bare (111)-oriented Ir, loss peak (mostly the antisymmetric deformation of CH3 bonded to Si) in the infrared difference spectrum (after less before, reacting groups only, field normal to the surface, 20 cm-1 line width) of the step Cl* + SiMe3* → SiMe3Cl (earlier: SiMe3Cl dissociates at its bond to Cl), cell covering 1.0 square nanometres | r2SCAN+rVV10 (remark: not checked against measurements; the product may have lower forms) | infrared intensity lost (per cell, as that of one line of the same height) 2.5 km/mol